Formula	Space group	System	Theory	Result	measured
LaAg4Sb2	R-3m	no spin	r²SCAN	density 8.46 g/cm³; cohesive energy 3.34 eV/atom; states at Fermi level 0.17 per eV per atom	-
Cs4Al6O11	C2/m, no. 12	-	r²SCAN	density 4.24 g/cm³; energy above competing phases 27 meV/atom; cohesive energy 5.52 eV/atom	-
BaAl2Si2	Cmcm	-	r²SCAN	density 3.43 g/cm³; energy above competing phases 65 meV/atom; cohesive energy 4.02 eV/atom; states at Fermi level 0.15 per eV per atom	-
InSeBr	R3m, no. 160	-	GGA-PBE	density 4.47 g/cm³; energy above competing phases 23 meV/atom; cohesive energy 2.77 eV/atom	InSeBr (CdCl2 type, R-3m): density = 5.11 g/cm³ (experimental density, not X-ray)
CeBe2C2	Fddd, no. 70	-	GGA-PBE	density 5.93 g/cm³; energy above competing phases 92 meV/atom; cohesive energy 5.65 eV/atom; states at Fermi level 0.51 per eV per atom	-
Gd5Ag2Au8In5	I4/mmm	-	r²SCAN	density 12.22 g/cm³; energy above competing phases 21 meV/atom; cohesive energy 3.93 eV/atom; states at Fermi level 0.38 per eV per atom	-
K4W2O6S2·3H2O	C2/c	-	r2SCAN+rVV10	density 3.34 g/cm³; energy above competing phases -1 meV/atom; cohesive energy 4.57 eV/atom	-
Li2Co4O5	I-4m2, no. 119	-	r²SCAN	density 4.75 g/cm³; energy above competing phases 172 meV/atom; cohesive energy 4.62 eV/atom	-